Simulation summary

Calculations on Pd5Al in C2/m (on the lattice of Pd5Sn) with DFT (PBEsol) (remark: without LO-TO splitting) yield a highest-frequency Γ mode without LO–TO splitting of 208 cm^-1. Calculations on ScLiSe2 in P-3m1 with DFT (PBEsol) yield a minimum optical phonon frequency ω_min at the Γ point (imaginary modes negative) of 130.1 cm^-1, a mean electronic dielectric constant ε∞ of 9.027, an orientation-averaged phonon thermal conductivity at 300 K of 4.492 W m-1 K-1, a κL (⊥ c, 300 K) of 5.631 W m-1 K-1, a lattice thermal conductivity in the c direction at 300 K of 2.213 W m-1 K-1 and a directionally averaged lattice thermal conductivity at 300 K without isotope scattering of 4.587 W m-1 K-1. With HSE06 hybrid DFT, we obtain for ZrAl in P4/mmm a D(E) averaged from about 0.2 eV below to about 0.2 eV above EF of 0.561 states/eV per atom and a Fermi velocity averaged over the Fermi surface of 6.165 10⁵ m/s. Calculations on magnesium oxide ([111] axis strained uniaxially by +1.5%) with r2SCAN meta-GGA yield an energy difference ΔE with respect to the unstrained lattice of 2.209 meV per atom and a σ (uniaxial, tension positive) of 5.450 GPa. With vdW-DF3-opt2, we obtain for Hf2TiSiO8 in I-4m2 a cell volume per atom of 11 Å³ per atom. With rVV10, we obtain for GeScSbSe in P3m1 a VRH shear modulus G of 6.01 GPa, an isotropic Young's modulus in the Voigt–Reuss–Hill (VRH) scheme of 16.77 GPa, a C11 of 56.57 GPa, a C12 of 24.72 GPa and a C13 of 16.04 GPa. With GW (G0W0@r2SCAN), we obtain for BeCd2SeTe2 in Imm2 a theoretical energy gap of 2.0 eV. With rSCAN, we obtain for Ta2V3Ni in R-3m (remark: doubtful: it includes the strain energy of another functional's geometry) an E_f of -0.1 eV per atom. Calculations on Sc2IrCu in Fm-3m with DFT-LDA yield a D(E) averaged from about 0.2 eV below to about 0.2 eV above EF of 0.582 states/eV per atom and a Fermi velocity averaged over the Fermi surface of 4.799 10⁵ m/s. Calculations on Cu4SSeTe2 in P3m1 (+2% biaxial strain in the (10-10) plane) with DFT (PBEsol) (remark: without LO-TO splitting) yield a highest-frequency Γ mode without LO–TO splitting of 286 cm^-1. Calculations on ordered Mg0.5Zn0.5O in I41/amd ([001] axis strained uniaxially by -2.4%) with DFT (PBEsol) yield an energy difference ΔE with respect to the unstrained lattice of 3.483 meV per atom and a σ (uniaxial, tension positive) of -4.904 GPa. Calculations on L12 ZrPt3 in Pm-3m with EAM (force field) (remark: without LO-TO splitting) yield a highest-frequency Γ mode without LO–TO splitting of 178 cm^-1.